DFT results

crystal; space group; case; functional; result
InGaB2N4; I-42m; uniaxial [001] strain of -1.6%; DFT-LDA; calculated electronic band gap 2.16 eV
YRuSi; P4/nmm; with the lattice vectors of YFeSi; r²SCAN; D(E) averaged from about 0.2 eV below to about 0.2 eV above EF 0.682 states/eV per atom